methylated a-SiO₂ representing SiOCH, with surface densities of 2.8 nm⁻² for Si-CH₃ and 1.4 nm⁻² for OH, reaction O-H* + butanal → O-(butanal·H)*, surface cell area 1.45 nm², p = 10 Pa; transition-state theory on optB88-vdW//r2SCAN+rVV10 (remark: r2SCAN+rVV10 missed its lab check on sticking probabilities; one patch of a glass that a learned potential made; the product can fall back, so it assumes a further step that takes 1 s; the slab may have a lower form); log10(r_net / s⁻¹) per site at 150 °C, competing reactions neglected -9.3; log10(r_net / s⁻¹) per site at 250 °C, competing reactions neglected -7.9; log10(r_net / s⁻¹) per site at 350 °C, competing reactions neglected -8.5; log10(r_net / s⁻¹) per site at 450 °C, competing reactions neglected -9.3